Compound & Space group & Functional & Result & measured \\
\hline
perovskite YVO$_3$ & Pnma & r²SCAN+U & mass density 5.53 g/cm^3 & - \\
double perovskite La$_2$NiPtO$_6$ & - & r²SCAN+U & mass density 8.34 g/cm^3; decomposition energy (negative if stable) -47 meV/atom & - \\
Li$_5$In$_2$Al$_3$S$_{10}$ & C2 & r²SCAN & mass density 2.64 g/cm^3; decomposition energy (negative if stable) 5 meV/atom; atomisation energy per atom 3.98 eV per atom & - \\
Li2ZnSiSe4 & Pc & r²SCAN+rVV10 & mass density 3.91 g/cm^3; decomposition energy (negative if stable) -18 meV/atom; atomisation energy per atom 3.54 eV per atom & - \\
TaBe & Pm$\bar{3}$m & GGA-PBE & mass density 11.77 g/cm^3; atomisation energy per atom 5.82 eV per atom; electronic density of states at the Fermi level N(E$_F$) 0.76 per eV per atom & - \\
L10 VIr & - & GGA-PBE & mass density 14.53 g/cm^3; decomposition energy (negative if stable) 27 meV/atom; atomisation energy per atom 6.86 eV per atom; electronic density of states at the Fermi level N(E$_F$) 1.12 per eV per atom & - \\
LiNiF3 & Pnma & r²SCAN & mass density 4.12 g/cm^3; atomisation energy per atom 4.37 eV per atom & - \\
EuOs$_3$B$_2$ & P6/mmm & r²SCAN & mass density 15.25 g/cm^3; decomposition energy (negative if stable) 101 meV/atom; atomisation energy per atom 6.70 eV per atom; electronic density of states at the Fermi level N(E$_F$) 0.81 per eV per atom & - \\
LuAlO3 & R-3c & r²SCAN & mass density 8.41 g/cm^3; decomposition energy (negative if stable) 63 meV/atom; atomisation energy per atom 6.84 eV per atom & LuAlO3 (perovskite, Pnma): density 8.3 g/cm³ (single crystal, Ce-activated) \\
Hf$_2$TiN$_4$ & Fd$\bar{3}$m & r²SCAN & mass density 8.76 g/cm^3; decomposition energy (negative if stable) 103 meV/atom; atomisation energy per atom 6.93 eV per atom & - \\
sodium cobalt oxide & Fd$\bar{3}$m & r²SCAN & mass density 5.20 g/cm^3; decomposition energy (negative if stable) 40 meV/atom; atomisation energy per atom 4.42 eV per atom & - \\
LuHfCu3Al & P63mc & r²SCAN & mass density 9.97 g/cm^3; decomposition energy (negative if stable) 75 meV/atom; atomisation energy per atom 4.61 eV per atom; electronic density of states at the Fermi level N(E$_F$) 0.72 per eV per atom & - \\